Simulation summary

band alignment in G0W0 (on r²SCAN's bands) predicts that the SbBF8 (001) surface (space group P2_1/c) has a G0W0 ionization potential of 14.20 eV and an electron affinity χ of the lowest-energy surface from G_0W_0 of 4.17 eV.

RPBE predicts that a (105)-oriented surface of CePd2In6Sn intermetallic (space group I4/mmm) has a specific surface energy of 0.61 J/m².